Ba2CuO3 in Immm, (110) surface by r2SCAN+rVV10 -> γ_surf 0.7 J/m²
(11-20) Cs2InGaF6 surface in R3 by r2SCAN+rVV10 -> γ_surf 0.3 J/m²
(103) Gd4Cu2O surface in I4/mmm by r²SCAN -> γ_surf 1.1 J/m²
ZnBeO2 in Pmc21, (110) surface by r²SCAN -> γ_surf 1.0 J/m²